Q: What does r²SCAN give for tetragonal Ni$_{2}$RuGa$_{3}$ (P4/mmm)?
A: The interband part of Im ε(ω) at a photon energy of 0.5 eV is 40, the interband part of Im ε(ω) at a photon energy of 0.75 eV is 25, the interband part of Im ε(ω) at a photon energy of 1 eV is 25, the interband part of Im ε(ω) at a photon energy of 1.25 eV is 22, the interband part of Im ε(ω) at a photon energy of 1.5 eV is 18 and the interband part of Im ε(ω) at a photon energy of 2 eV is 14.

Task: estimate the r²SCAN result for orthorhombic BaBiO$_{3}$ (Imma).
Answer: interband part of Im ε(ω) at a photon energy of 0.5 eV 0.07, interband part of Im ε(ω) at a photon energy of 0.75 eV 0.03, interband part of Im ε(ω) at a photon energy of 1 eV 0.03, interband part of Im ε(ω) at a photon energy of 1.25 eV 0.04, interband part of Im ε(ω) at a photon energy of 1.5 eV 0.04 and interband part of Im ε(ω) at a photon energy of 2 eV 0.08